DFT results

VAlO3 (R-3), (0001) surface, 18.2 Å film
functional: r²SCAN
remark: doubtful: it includes the strain energy of another functional's geometry
surface energy γ: 1.89 J/m^2

ordered GaSe0.75S0.25 (P3m1), v_S (q = 0) defect, 32-atom host supercell, chemical potentials taken from the elemental phases
functional: PET-MAD-S 1.6+D3(BJ) (machine-learned potential)
E_form: 3.83 eV

ordered PbZr0.5Ti0.5O3 (Amm2), (010) face, thickness t = 8.0 Å
functional: HSEsol
computed smallest valence-to-conduction band gap at the same k-point: 3.860 eV

ilmenite NiTiO3, (0001) face, thickness t = 4.5 Å
functional: r²SCAN
remark: not the ground state
maximum site-projected spin moment: 1.614 μ_B

ordered LiBr0.5I0.5 (P3m1), v_Li (q = 0) defect (next to 3 Br and 1 I), 36-atom host supercell, chemical potentials taken from the elemental phases
functional: PBE+D3
remark: doubtful: it includes the strain energy of another functional's geometry
E_form: 3.84 eV

SrCu2As2 (I4/mmm), (100) surface, 6.2 Å film
functional: GGA-PBEsol
mean density of states in a window of roughly ±0.2 eV centred on EF: 0.392 states/eV per atom

ordered NbS0.5Se1.5 (P3m1), B_i (q = 0) defect, 24 atoms per supercell
functional: r2SCAN+D3(BJ)
remark: doubtful
mean density of states in a window of roughly ±0.4 eV centred on EF: 0.437 states/eV per atom

VPd3Ni2Ge3 (Amm2)
functional: GGA-PBEsol
mass density: 9.442 g/cc
average nearest-neighbor distance: 2.438 Å
length of lattice vector a: 3.693 Å
length of lattice vector b: 10.52 Å
c lattice constant: 6.385 Å
mean Ge–neighbor distance (9 nearest neighbors): 2.528 Å

rock-salt CdO, In_Cd defect, 25% In-doped
functional: r²SCAN
mean density of states in a window of roughly ±0.4 eV centred on EF: 0.115 states/eV per atom

PdPb2Sn2 (P2/c)
functional: GGA-PBE
atomic volume: 26.8 A^3/atom

ZnSiS3 (Cc)
functional: GGA-PBE
remark: doubtful
hole effective mass mh* harmonically averaged over directions: 1.410 m_e

ordered NiGe0.5Si0.5 (Pmm2), (110) face, thickness t = 9.1 Å
functional: GGA-PBE
E_vac − EF: 4.65 eV

RuPdGe2 (Pmn21), (010) face, thickness t = 11.6 Å
functional: PW91
remark: doubtful: it includes the strain energy of another functional's geometry
surface energy γ: 1.85 J/m^2

Ti2InN MAX phase, S_N defect, 1 out of 8
functional: MACE-MPA-0 (machine-learned potential)
energy of substitution: 2.08 eV

TiSiO4 (Cmmm), (100) surface, 9.4 Å film
functional: GGA-PBE
E_vac − E_CBM: 6.76 eV

ordered Mg0.75Zn0.25O (C2/m)
functional: GGA-PBE
minimum interatomic distance: 2.117 Å

PbSi5Ge6 (Cm)
functional: LDA
atomic volume: 21.8 A^3/atom

WSiC2 (R3m), B substituting for C (4-fold site), 1 in 14
functional: r²SCAN
mean density of states in a window of roughly ±0.4 eV centred on EF: 0.357 states/eV per atom

Co2AlPb2 (P-3m1), (10-10) face, thickness t = 10.4 Å
functional: RPBE
mean density of states in a window of roughly ±0.2 eV centred on EF: 0.918 states/eV per atom

HfSnS2Se2 (Cm), freestanding sheet, 1 ML
functional: PBE+D3(BJ)
mean density of states in a window of roughly ±0.2 eV centred on EF: 0.171 states/eV per atom

fcc Ir, O_i (q = 0) defect, 27-atom host supercell, chemical potentials taken from the elemental phases
functional: MACE-MPA-0 (machine-learned potential)
E_form: 3.77 eV

ordered Cd0.5Zn0.25Hg0.25S0.25Se0.75 (Pm)
functional: GGA-PBEsol
shear sound speed (polycrystalline): 1.687 km/s
Debye temperature from elastic wave velocities: 191.0 K

Zr2TiN3 (P2/m), neutral Ti vacancy, 24-atom cell
functional: r²SCAN
mean density of states in a window of roughly ±0.4 eV centred on EF: 0.309 states/eV per atom

SnSe2 (I-42d), As_Se defect, 1 out of 20
functional: GGA-PBE
length of lattice vector a: 6.202 Å
c lattice constant: 10.61 Å
⟨d⟩ from the doped site to its 2 NNs: 2.664 Å
change in cell volume per atom: -1.736 %

L11 CoPt (R-3m), (10-10) surface, 5.5 Å film
functional: GGA-PBE
computed energy band gap: 0.00 eV
experiment: bulk CoPt (P4/mmm): band gap 0 eV (metallic, no gap)

BaZrTe6 (Amm2), freestanding sheet, 2-layer
functional: LDA
remark: doubtful
E_vac − EF: 4.54 eV

1T-HfSe2, freestanding sheet, 3-layer
functional: GGA-PBE
E_vac − E_CBM: 5.11 eV

CsCl-type RbBr (Pm-3m), (110) surface, 17.3 Å film
functional: LDA
E_vac − E_CBM: 1.72 eV

Ba3MgNb2O9 (P-3m1), Ti substituting for Nb, 25% Ti
functional: vdW-DF-cx
computed energy gap between occupied and unoccupied states: 0.000 eV

LiBiBr4 (C2/m), freestanding sheet, 2-layer
functional: PBE+D3(BJ)
computed energy band gap: 2.49 eV

ordered Ge0.5SiSn0.5C (P3m1)
functional: optB88-vdW
mean density of states in a window of roughly ±0.4 eV centred on EF: 0.113 states/eV per atom

rock-salt TiN, Sn_Ti defect, 1 out of 16
functional: GGA-PBEsol
energy of substitution: 6.59 eV